r2SCAN meta-GGA run on hexagonal LaMgCu (space group P-62m), (10-10) slab finished: specific surface energy = 1.08 J m⁻²